Calculated properties

| formula | space group | system | method | remark | result |
|---|---|---|---|---|---|
| baddeleyite-type HfO2 | - | pair made of tin on the hafnium site and a nitrogen interstitial, charge 0, spin 1/2, about C1 symmetry, nucleus: O with 3 Hf at 2.09 to 2.18 Å, 2.59 Å from the atom with the most spin | DD-PBE0 on HSE06 geometries | - | isotropic ¹⁷O hyperfine coupling a -7.80 MHz; axial ¹⁷O hyperfine coupling b (A∥ = a + 2b) -4.23 MHz; quadrupole coupling eQVzz/h of ¹⁷O 1.58 MHz; net spin on the atom (in its Voronoi cell) 0.024 electrons |
| amorphous phase of In-Ga-Zn-O with 2:1:2 cation stoichiometry | - | O atom (neighbours Ga at 1.84 Å (which has 4 O), Zn at 1.87 Å (3 O), Zn at 1.91 Å (4 O); 3.33 Å from the defect) at an O vacancy (charge 0; the missing O was bonded to 2 In and 1 Zn; nearest metals In at 1.9 Å, Zn at 2.3 Å, Zn at 2.6 Å, In at 2.7 Å and Zn at 3.2 Å) | r²SCAN | not checked against measurements; a learned potential made the glass; it may ionize in a larger cell; with the core hole its sign may differ | initial-state O 1s binding-energy shift (relative to its element's mean in the defect-free film) -0.44 eV; initial-state O 1s binding-energy shift (relative to the same atom without the defect) -0.82 eV |
| thermal ALD of NiSi on Ni/Si-terminated NiSi(111) from Ni(EtCp)2, then SiH3N(CH3)2 | - | doses: 10 Pa for 2 s then 100 Pa for 10 s, with 5 s purges | a mean-field microkinetic model on rev-vdW-DF2 (worse than guessing on published processes) | this model missed its lab check; growth from the precursor alone may be false; the model has no sink for the precursor's carbon, so any that stays limits growth; no growth of NiSi, with solid Si3N4 favoured; that may be false, as this functional puts deposition too far uphill | net Ni growth per cycle (100 °C) 0.00 atoms/nm²; net Si growth per cycle (100 °C) 0.00 atoms/nm² |
| 4H-SiC | P63mc | vanadium (V, which isn't a vacancy) on Si's site next to a vacancy of Si, on the hexagonal site of Si and the quasi-cubic site of Si, net spin 0 μB at charge +1 and 1 μB at charge 0, in a metastable form at charge +1 | DD-r2SCAN | the same atoms are lower as another defect; the spin is unsure; may be a broken-symmetry spin state; such barriers missed their lab check, and real ones can be far lower | classical capture barrier from the configuration-coordinate curves (hole capture at charge 0) 0.00 eV; Marcus capture barrier (hole capture at charge 0) 0.00 eV |
| NH3* → NH2* + H* on acac-precovered Ir(211) (1.6 acac/nm²) | - | 1.82 nm² cell, acac: acetylacetonate | harmonic transition-state theory on optB88-vdW//rev-vdW-DF2 | the same calculation in rev-vdW-DF2 missed its lab check on clean surfaces' barriers; the layer has a lower arrangement that the search missed; counts from the reactant's rearranged layer; the search may have missed a lower arrangement of the layer | log10 of the backward rate constant in s⁻¹ (300 °C, per site at unit coverages) -0.2 |
| monoclinic Al7BN8 | Cm | titanium interstitial, an ordered alloy | r2SCAN with HSE06 band edges | a lower state may be missing; the guest may have taken a host atom's site; less sure for a partly filled d or f shell; a charge may not be stable; the host's gap may be too narrow | transition level above valence band (+2/+1) 3.18 eV; transition level below conduction band (+2/+1) 1.91 eV; transition level above valence band (+1/0) 3.35 eV; transition level below conduction band (+1/0) 1.74 eV |
| interstitial H atom near the interface of HfO2 with GaN(0001) | - | 1.0 Å into the amorphous HfO2 from interface 1, the Ga face, (0001), of GaN against HfO2, bonded to 1 O at charge +1, bonded to 2 Hf at charge -1 | r²SCAN | one site in one model; shallow levels aren't counted | stable charge with the Fermi level at the VBM of GaN 1 e; stable charge with the Fermi level at the CBM of GaN -1 e |
| monoclinic InGaZnO4 | P2/m | pair made of aluminum on the zinc site and a vacant zinc site, with its cations ordered, net spin 1 μB at charge 0 and 0 μB at charge -1 | HSE | one charge is never the lowest (negative U); such values missed their lab check | emission width at 0 K (electron capture at charge 0) 0.51 eV |
| α-Al2O3(0001) chlorinated to 5.1 terminal Cl and 5.1 bridging OH per nm² | - | N atom (in C4H13N2Si; bonded to 2 C and Si, and to Al of the surface) of the adsorbed product of the step O-H* + SiH(NMe2)3 → O-SiH(NMe2)2* + HNMe2, coverage 0.73 per nm² | PBEsol ΔSCF on r2SCAN+rVV10 geometries | not checked against measurements; the product may have lower forms | core-level N 1s binding-energy shift (relative to N bonded to 2 C and Si in gaseous SiH(NMe2)3) 2.79 eV |
| reaction Zr(CH3C(CH2)CH3)CpCl2* → ZrCpCl2* + CH3C(CH2)CH3* on Al-terminated D023-ZrAl3(110) | - | - | r2SCAN+rVV10//rev-vdW-DF2 | this method puts whole depositions too far uphill; a bond is so stretched that an adsorbate may be little more than its pieces | reaction energy (each species adsorbed separately) -0.82 eV |
| shorted Hf0.5Zr0.5O2-based FeCAP (Pca21 phase, (111) orientation) with Rh(111) electrodes | - | 6 cation planes thick, ordered alloy, fcc Rh strained to fit the film, abrupt single-domain model, polarization counted from cubic fluorite, with 1 O removed for each outermost cation at its top interface | LDA on r2SCAN+rVV10 geometries | not checked against measurements | difference between the polarities in the two interfaces' mean electron barrier (polarized up minus down) -0.21 eV; energy difference between the polarities (polarized up minus down) 0.41 J/m² |
| a shorted capacitor of wurtzite Al0.86B0.14N (0001) between Ta(111) electrodes | - | 8 cation planes thick, ordered alloy with zigzag chains of the rarer cation, bcc Ta strained to fit the film, single domain | LDA on r2SCAN+rVV10 geometries | the same calculation in HSE06 missed its lab check; an electrode reconstructed; an interface reacted | electron barrier (interface that the polarization points away from) 2.01 eV; electron barrier (interface that the polarization points toward) 1.65 eV; hole barrier (interface that the polarization points away from) 2.49 eV; hole barrier (interface that the polarization points toward) 2.86 eV |
| bare Au(111) substrate | - | ordered monolayer of the amine C12H27N (R-NH2 → RNH2*, R = dodecyl), 5.49 molecules per nm², 2 per cell | rev-vdW-DF2 | this kind of calculation missed its lab check; such changes were mostly too negative; without the herringbone reconstruction; not every molecule is bonded to the surface | change in work function on coating -2.14 eV |
| gaseous TeCl(NHtBu) | - | name: (tert-butylamido)chlorotellurium | binary-encounter-Bethe (BEB) theory on G0W0 levels//ωB97X-D3(BJ) | not checked against measurements | electron-impact ionization rate coefficient (Maxwellian electrons, kT = 2 eV) 9.5e-16 m³/s; electron-impact ionization rate coefficient (Maxwellian electrons, kT = 3 eV) 6.4e-15 m³/s; electron-impact ionization rate coefficient (Maxwellian electrons, kT = 5 eV) 3.7e-14 m³/s; electron-impact ionization rate coefficient (Maxwellian electrons, kT = 10 eV) 1.8e-13 m³/s |
| dissociation of adsorbed CHCHCC into adsorbed CCHCC and H on the Al/Ru-terminated RuAl(110) surface | - | - | harmonic transition-state theory on rev-vdW-DF2 | this method missed its lab check on barriers | log10 of the forward rate constant in s⁻¹ (200 °C) 6.7; log10 of the forward rate constant in s⁻¹ (300 °C) 7.8; log10 of the forward rate constant in s⁻¹ (400 °C) 8.7; log10 of the backward rate constant in s⁻¹ (300 °C, per site at unit coverages) 7.1 |
| the aqueous cleavage of the Si-H bond of SiH(SiH3)(OH)-H (a cluster model of silicon) by F⁻ | - | 3 further explicit waters, etchant at 1 mol/L, associative path | PBE0-D3(BJ)/SMD//B3LYP-D4 | this method missed its lab check | Gibbs energy barrier at 25 °C (largest rise from the reactants or any minimum reached first) 76.4 kJ/mol; log10 of the Eyring rate per bond in s⁻¹ (25 °C, 1 mol/L of etchant) -0.6 |
| bare Cu(110) | - | etch step CH3F(g) → CH3 (on 2 Cu) + F (on 2 Cu) (CH3F breaking its C-F bond), 1.08 nm² cell | rev-vdW-DF2//r2SCAN+rVV10 | not checked against measurements; its electronic state is in doubt | activation barrier (from the adsorbed state) 1.23 eV; transition-state energy (relative to the separated reactants) 1.03 eV; reverse barrier 1.90 eV; overall barrier (largest rise from any state to a later one) 1.23 eV |
| In at the Σ13 (510)[001] STGB in bcc Mo | - | substituting on the most compressed Mo site, one solute atom per 0.76 nm² | r²SCAN | this method missed its lab check | segregation energy from a substitutional site in bulk Mo (negative if bound) 0.10 eV |
| amorphous phase of In-Ga-Zn-O with 2:1:3 cation stoichiometry | - | O atom (bonded to 3 In and 1 Zn; 3.37 Å from the defect) at interstitial H (charge -1; as H on metal; nearest metals Zn at 1.7 Å, Ga at 1.8 Å, In at 2.6 Å, Ga at 3.0 Å and Zn at 3.0 Å) | HSE06 on r2SCAN geometries | such values missed their lab check; a learned potential made the glass; usually not the lowest form at this charge; the sign means little, as η is near 1 | quadrupole coupling C_Q of ¹⁷O -2.18 MHz |
| cubic BP | F-43m | copper interstitial at the B-core 30-degree Shockley partial, Burgers vector 1/6⟨112⟩, line along ⟨110⟩, glide plane (111), core structure: glide set, with its core atoms paired along the line, one defect per 12.8 Å of line | HSE06 on r2SCAN geometries | the same calculation in r2SCAN missed its lab check in Si; includes the potential of a charged line, which depends on the cell | binding energy to the dislocation (positive if they attract, charge +1) 2.04 eV |
| amorphous SiO2 surface model (OH coverage = 4.1 nm⁻²) | - | loss peak (mostly the O-H stretch of weakly hydrogen-bonded OH bonded to Si) in the infrared difference spectrum (after less before, reacting groups only, field normal to the surface, 20 cm-1 line width) of the step O-H* + O-Ru(EtCp)* → (O)2Ru* + EtCpH (earlier: Ru(EtCp)(dmpd) binds at O-H and loses dmpd as Hdmpd; dmpd = 2,4-dimethylpentadienyl), 1.5 nm² cell | r2SCAN+rVV10 | such values missed their lab check in r2SCAN+rVV10; one small patch, and a learned potential made the glass; the product may have lower forms | harmonic wavenumber 3745 cm-1 |
| zinc-blende InP | F-43m | Cr on In's site, in its lowest form at each charge | HSE | - | isotropic principal value of the elastic dipole (positive if it expands the crystal) (charge +1, Fermi level at the valence band top) -5.0 eV |
| half-OH, half-H terminated Ge(100)-(2×1) surface (one of each per dimer, every OH on the same side of the row) with Cl in place of 1.6 OH per nm² | - | reaction OH(surface) + 1/2 Cl2(g) → Cl(surface) + 1/2 O2(g) + 1/2 H2(g), 1.28 nm² cell | HSE06//r2SCAN+rVV10 | r2SCAN+rVV10 missed its lab check on metals | mean reaction energy (from zero up to this coverage) 1.02 eV |
| isolated Ag adatom on an unsupported 1T-HfS2 monolayer | - | - | dielectric-dependent range-separated hybrid r2SCAN | - | most stable charge with Fermi level in mid gap 1 e; highest stable charge 1 e; lowest stable charge 0.00 e |
| hydroxylated monoclinic ZrO2(001), with 7.5 bridging OH per nm², after adsorbing 7.5 HCl per nm² | - | reaction HCl(g) → HCl(surface, split or whole), 1.07 nm² cell | rev-vdW-DF2//r2SCAN+rVV10 | not checked against measurements; a rebuilt layer, which a real surface needn't reach | mean reaction energy (from zero up to this coverage) -0.89 eV; mean reaction energy (from 5.6 per nm² up to this coverage) -0.43 eV |
| an antiparallel bilayer of GaSe-type AlSe on PtSe2 in AbC BaaB stacking | - | sites lettered from the bottom, anions in capitals, strained to a common lattice | r2SCAN+rVV10 | not checked against measurements | valence band maximum relative to the vacuum above (at 0.24 of the way from Γ to K) -5.630 eV; share of the valence band maximum on layer 1 from the bottom 64 %; share of the valence band maximum on layer 2 from the bottom 36 %; conduction band minimum relative to the vacuum above (at 0.48 of the way from Γ to M) -4.225 eV; share of the conduction band minimum on layer 1 from the bottom 97 %; share of the conduction band minimum on layer 2 from the bottom 3 % |
| bare, distorted (100) surface of cubic TaN | - | N atom (bonded to N, and to Ta of the surface) of intact adsorbed N2, coverage 0.65 per nm² | r2SCAN ΔSCF on r2SCAN+rVV10 geometries | not checked against measurements; the thin slab distorts; the surface is metastable, as it has a lower form; the slab is probably too thin, so it may be 0.4 eV off | core-level N 1s binding-energy shift (relative to N bonded to N in gaseous N2, after adding the adsorbate-free surface's work function) -8.63 eV; initial-state part of the N 1s shift (relative to N bonded to N in gaseous N2, after adding the adsorbate-free surface's work function) -1.92 eV; final-state (screening) part of the N 1s shift (relative to N bonded to N in gaseous N2, after adding the adsorbate-free surface's work function) -6.71 eV |
| GaN (10-10) slab with every top Ga bonded to one F and every top N to one H, after 6.1 N/nm² were exchanged, each N for 3 F | - | reaction N(surface) + 3 HF(g) → 3 F(surface) + NH3(g), 0.99 nm² cell | HSE06//r2SCAN+rVV10 | not checked against measurements | mean reaction energy (from zero up to this coverage) -1.42 eV; mean reaction energy (from 4.1 per nm² up to this coverage) -2.02 eV |
| the second transition state in the aqueous cleavage of the Sc-O bond of Sc(OH)2(H2O)-OSc(OH)2(H2O) (a cluster model of Sc2O3) by H2O2 (keeping its O-O bond) | - | 3 further explicit waters, etchant at 1 mol/L, a path on which the metal first binds the new group; at this point: H transfer | B3LYP-D4/C-PCM | - | Sc-O distance (bond to the leaving group) 2.088 Å; magnitude of the imaginary frequency 497 cm-1 |
| amorphous Ga-Zn mixed oxide with a molar Ga-to-Zn ratio of 2:1 | - | O atom (bonded to 2 Ga and 1 Zn; 3.06 Å from the defect) at interstitial H (charge -1; as a hydroxyl; nearest metals Ga at 2.5 Å, Zn at 2.5 Å, Ga at 2.5 Å, Ga at 2.7 Å and Ga at 2.8 Å) | HSE06 on r2SCAN geometries | such values missed their lab check; a learned potential made the glass; metals trap two of the electrons | quadrupole coupling C_Q of ¹⁷O 5.51 MHz |
| cubic CaF2 | Fm-3m | pair made of oxygen on the fluorine site and yttrium on the calcium site, charge +1, Cs symmetry, atom: the defect's O, with 1 Y, 3 Ca and 6 F as neighbours | r²SCAN | - | on-site force constant (stiffest axis, with all other atoms held) 8.26 eV/Å²; on-site force constant (middle axis, with all other atoms held) 5.43 eV/Å²; on-site force constant (softest axis, with all other atoms held) 3.95 eV/Å² |
| rutile TiO2 | P42/mnm | vacant titanium site, net spin 1 μB at charge -3 and 0 μB at charge -4 | HSE06 + one-dimensional multiphonon theory | one charge is never the lowest (negative U); an unsure charge correction; depends on the cell's size; the host also self-traps holes; from an extrapolated curve; other routes probably dominate; such values missed their lab check badly, and real capture can be far faster | direct multiphonon capture cross-section at 300 K (hole capture at charge -4) 4.3e-17 cm²; direct multiphonon capture cross-section at 150 K (hole capture at charge -4) 6.8e-19 cm²; direct multiphonon capture cross-section at 450 K (hole capture at charge -4) 2.8e-16 cm²; direct multiphonon capture coefficient at 300 K (hole capture at charge -4) 3.1e-10 cm³/s; activation energy of the capture cross-section near 300 K (hole capture at charge -4) 0.14 eV |